{"formula": "SiOₓ (amorphous, x = 1.5, cell formula Si₄₄O₆₆)", "case": "one N2 molecule, energetically preferred site in one glass model, centered 3 Å from the nearest atom of the unperturbed network, closest approach N–O at 2.96 Å", "xc": "PBE0-D3(BJ) on r2SCAN+rVV10 geometries", "remark": "not checked against measurements; the glass is a bond-switching model; a lower site may be missing", "dissolution energy (referenced to the free gas, negative if favorable) [eV]": -0.27}
{"formula": "F-43m CdTe host with copper incorporated at 6.25% of the cadmium lattice positions (9.0×10²⁰ cm⁻³)", "case": "neutral dopants in a periodic supercell, lattice constants fixed at the undoped r2SCAN+rVV10 values, without SOC", "xc": "DFT (r2SCAN)", "remark": "the same calculation in HSE06 missed its lab check", "increase in the optical gap ΔEg,opt [eV]": 0.200}
{"formula": "amorphous mixed oxide of indium, gallium and zinc in the atomic proportions 1:2:1", "case": "O atom (neighbours Ga at 1.86 Å (which has 4 O), Ga at 1.86 Å (5 O), In at 2.25 Å (6 O)), non-defective cell, melt-quench realization 7, spectrum broadened by 1 eV, photon energies calibrated using the experimental ZnO peak", "xc": "r2SCAN with a full core hole", "remark": "such values missed their lab check; a learned potential made the glass", "photon energy at which the O K-edge absorption cross section first reaches 0.25 Mb [eV]": 532.32, "spectral centroid Ec of the oxygen K-edge absorption in the range 528 to 548 eV [eV]": 538.64, "1st peak energy in O K-XANES (of 2 peaks) [eV]": 533.7, "position of the 2nd of 2 oxygen K-edge absorption peaks [eV]": 537.4}
{"formula": "reaction of Ru(OH)Cl(CO)₃ with H₂O to form Ru(OH)₂(CO)₃ and HCl in the gas phase", "xc": "r2SCAN-D4//ωB97X-D3(BJ)", "remark": "the same calculation in ωB97M-V missed its lab check on transition metals' reaction enthalpies", "ΔH_rxn at 298 K [kJ mol⁻¹]": 75.5}
{"formula": "low-density a-InGaZnO₄ (ρ = 4.75 g/cm³)", "case": "In atom (neighbours O at 2.06, 2.09, 2.18, 2.20 and 2.23 Å; nearest metal Zn at 2.95 Å; 6.76 Å from the defect) at an O vacancy with one H 3.1 Å away (charge 0; as H on metal; the missing O was bonded to 1 In, 1 Ga and 1 Zn; the metals nearest to the vacant site are In at 1.7 Å, Zn at 2.2 Å, Zn at 3.2 Å, In at 3.4 Å and Ga at 3.4 Å)", "xc": "HSE06 on r2SCAN geometries", "remark": "not checked against measurements; a learned potential made the glass; this method's Ga and In couplings were 30 to 70% too small in two measured radicals; the isotropic part lacks core polarization; this form is never the stable one in HSE06", "a_iso(¹¹⁵In) [MHz]": 20.6, "¹¹⁵In A-tensor principal value (smallest by absolute value) [MHz]": 20.4, "second-strongest principal hyperfine coupling to the indium-115 nucleus [MHz]": 20.5, "¹¹⁵In hyperfine interaction along the principal axis of strongest coupling [MHz]": 20.9}
{"formula": "amorphous In-Ga-O with In:Ga = 1:2", "case": "O atom (bonded to 1 In and 2 Ga; 2.98 Å from the defect) at interstitial H (charge +1; as a hydroxyl; nearest metals Ga at 2.4 Å, Ga at 2.5 Å, In at 2.6 Å, Ga at 2.9 Å and In at 3.3 Å)", "xc": "HSE06 on r2SCAN geometries", "remark": "such values missed their lab check; a learned potential made the glass; includes a lasting rearrangement of the glass", "electric quadrupole coupling constant C_Q of the O-17 nucleus [MHz]": 5.94}
{"formula": "reaction of TiH₃F with H₂ to form TiH₄ and HF in the gas phase", "xc": "ωB97X-D3(BJ)", "distance between the newly bonded Ti and H atoms in the first product [angstrom]": 1.69, "Mayer bond index for the Ti-H bond formed in the first product": 0.97, "net atomic charge of Ti in the first product by Hirshfeld partitioning [e]": 0.57, "H–F internuclear separation for the new bond in the second-listed product [angstrom]": 0.93, "Mayer bond order between the newly bonded H and F atoms in the second product": 0.97}
{"formula": "the aqueous cleavage of the Al-N bond of Al(NH2)2(NH3)-NHAl(NH2)2(NH3) (a cluster model of AlN) by F⁻", "case": "3 further explicit waters, etchant at 1 mol/L, a path on which the metal first binds the new group", "xc": "ωB97M-V/SMD//B3LYP-D4", "remark": "this method missed its lab check; the metal has fewer neighbors than in many solids, so may react far more easily than its film; the metal may hold too few waters; ωB97M-V's barriers on metals are below measured ones; forms with a further bridge, which can be much lower, were left out", "gas-phase electronic component of the free-energy barrier at 25 °C [kJ mol⁻¹]": 99.5, "continuum solvation component of the Gibbs free energy barrier at 25 °C [kJ mol⁻¹]": -24.3, "vibrational zero-point term in the activation Gibbs energy at T = 25 °C [kJ mol⁻¹]": -8.3, "thermal enthalpy contribution to ΔG‡ at 25 °C [kJ mol⁻¹]": 2.0, "−TΔS contribution to ΔG‡ at 25 °C [kJ mol⁻¹]": -5.7}
{"formula": "product complex of the gas-phase protolysis TaCp(CO)4 + HBr → TaBr(CO)4 + CpH", "case": "singlet state", "xc": "PBE0-D3(BJ)//ωB97X-D3(BJ)", "remark": "not checked against measurements", "ΔH(298 K) relative to separated reactants [kJ mol⁻¹]": 52.2}
{"formula": "intermetallic Cu₂Al₃", "sg": "P-3m1, no. 164", "case": "free-standing (0001) slab, 2.99 nm thick,, 30 atomic planes, both surfaces ending in Al 0.95 Å above the adjacent Cu plane as cut, current in the [11-20] direction at 300 K, from atomic-sphere projections", "xc": "DFT (r2SCAN)", "remark": "magnetic here, unlike the bulk, perhaps spuriously; another spin state competes", "proportion of the total ballistic conductance G_bal in atomic plane 7 from the top (a plane of copper) [%]": 5.1, "proportion of the total ballistic conductance G_bal in atomic plane 8 from the top (a plane of aluminum) [%]": 1.5, "proportion of the total ballistic conductance G_bal in atomic plane 9 from the top (a plane of copper) [%]": 4.8, "proportion of the total ballistic conductance G_bal in atomic plane 10 from the top (a plane of aluminum) [%]": 1.8, "proportion of the total ballistic conductance G_bal in atomic plane 11 from the top (a plane of aluminum) [%]": 1.8, "proportion of the total ballistic conductance G_bal in atomic plane 12 from the top (a plane of copper) [%]": 4.7}
{"formula": "the product complex of the gas-phase protolysis Ru(CH3)Cp(CO)2 + N2H4 → Ru(NH2NH)(CH3)(CO)2 + CpH", "case": "singlet", "xc": "PBE0-D3(BJ)//ωB97X-D3(BJ)", "remark": "not checked against measurements", "ΔH(298 K) relative to separated reactants [kJ mol⁻¹]": 64.0}
{"formula": "zincblende aluminium arsenide", "sg": "F-43m, no. 216", "case": "defect pair of an arsenic vacancy and tellurium at the arsenic position, charge 0, atom: Al with 2 As at 2.48 to 2.49 Å, 1 Al at 2.72 Å and 1 Te at 3.10 Å, 2.0 Å from the defect", "xc": "r2SCAN ΔSCF", "remark": "such values missed their lab check, which had only other elements; one k-point can split like atoms by about 0.3 eV", "Al 2p BE shift vs. pristine crystal [eV]": 0.04, "initial-state contribution to the Al 2p core-level shift relative to the perfect crystal [eV]": 0.20, "screening contribution to the Al 2p binding-energy shift with respect to the pristine crystal [eV]": -0.16}
{"formula": "NiSi(010) surface step CH₃CH(CH₃)NH₂(ad) → CH₃CH(CH₃)NH(ad) + H(ad) (Ni/Si-terminated, cell edges b < a < c)", "xc": "rev-vdW-DF2", "remark": "this method missed its lab check", "activation energy (Ea) relative to the adsorbed reactant state [eV]": 0.68, "transition-state energy referenced to the vapor-phase reactant [eV]": -0.86}
{"formula": "hydroxylated α-Al2O3(0001), with 15.3 bridging OH per nm²", "case": "C atom (bonded to 3 H and C; one of 6 alike) of intact adsorbed In(acac)3, coverage 0.73 per nm²", "xc": "HSE06 ΔSCF on r2SCAN+rVV10 geometries", "remark": "its lab check passed, but had no case like this", "EB(C 1s) (adsorbate-free surface E_vac = 0, calibrated to one experimental line) [eV]": 289.63}
{"formula": "gaseous NbF4(OtBu)⁺", "case": "doublet, in loosely held pieces, cation of: (tert-butoxo)tetrafluoroniobium", "xc": "ωB97X-D3(BJ)", "ZPVE [eV]": 3.653}
{"formula": "amorphous mixed oxide of indium, gallium and zinc in the atomic proportions 1:1:4", "case": "Zn atom (bonded to 4 O; 3.82 Å from the defect) at an O vacancy with one H 3.8 Å away (charge -1; as H on metal; the missing O was bonded to 1 In, 1 Ga and 2 Zn; the metals nearest to the vacant site are Zn at 1.6 Å, In at 1.6 Å, Zn at 2.1 Å, Zn at 2.4 Å and Ga at 2.9 Å)", "xc": "HSE06 on r2SCAN geometries", "remark": "such values missed their lab check; a learned potential made the glass; it may ionize in a larger cell; metals trap two of the electrons, and in HSE06 such forms are almost never as stable as charge +1", "⁶⁷Zn C_Q [MHz]": -15.7}